Calculated properties

[HSE06 hybrid DFT] cesium copper sulfide (CsCu3S2) in P-3m1, #164: theoretical E_gap = 2.60 eV
[r2SCAN meta-GGA] LiMgPtAs in F-43m: ρ_calc = 8.20 g/cm³, decomposition energy (negative if stable) = 198 meV per atom, cohesive energy = 3.59 eV atom⁻¹, density of states at the Fermi level = 0.13 per eV per atom
[Boltzmann equation in r2SCAN+rVV10] platinum zirconium selenide (PtZrSe4) in P-3m1, #164, temperature: 300: average lattice thermal conductivity at 300 K from the Boltzmann transport equation with r2SCAN = 19.18 W/m-K
[r2SCAN+rVV10] 2H-MoSe2: ρ_calc = 6.72 g/cm³, decomposition energy (negative if stable) = 6 meV per atom, cohesive energy = 4.55 eV atom⁻¹; vs experimental value: density 6.9 g/cm³ (2H), cohesive energy 4.55 eV per atom (heats of formation)